Simulation summary

harmonic transition-state theory on r²SCAN+rVV10//rev-vdW-DF2 gives the MoF6* + H* → MoF5* + HF* step on the (321) surface of Mo (remark: the same calculation in rev-vdW-DF2 missed its lab check on barriers; only an estimate, as no saddle converged; a reactant or product has no intact minimum) a lg(k_rev/s⁻¹) at 300 °C, site-normalised, unit coverages of 2.5.
harmonic transition-state theory on RPBE//rev-vdW-DF2 gives the reaction Ru(tmm)(CO)3* → Ru(CH2C(CH)CH2)(CO)3* + H* on Ru(0001) (tmm: trimethylenemethane) (remark: a ligand is bound by another atom than usual) a lg(k_rev/s⁻¹) at 300 °C, site-normalised, unit coverages of 2.8.